DFT results

Crystal  System  Theory  Remark  Relative energy with respect to the ferroelectric Pca2_1 phase [meV per formula unit]
antipolar orthorhombic (Pbca) Hf0.5Zr0.5O2 with C on 3.12% of the cation sites  stress-free, one quasi-random Zr16Hf15CO64 cell  HSE06 on r2SCAN+rVV10 geometries  not checked against measurements  -7.4
orthorhombic antipolar HfO2 (space group No. 61, Pbca) containing gadolinium on 6.25% and niobium on 6.25% of its cation sites  zero pressure, one Hf28Gd2Nb2O64 SQS  HSE06 on r2SCAN+rVV10 geometries  not checked against measurements  -11.1
centrosymmetric orthorhombic (Pbcn) Hf0.5Zr0.5O2 with Ge dopants on 3.12% of the metal sites  zero pressure, one Zr16Hf15GeO64 SQS  DFT-r2SCAN  not checked against measurements  32.7
P42/nmc-phase Hf0.5Zr0.5O2 whose cation sites are 6.25% Y and whose anion sites are 3.12% F  zero pressure, one Hf15Zr15Y2O62F2 SQS  r2SCAN+rVV10  this method missed its lab check  48.6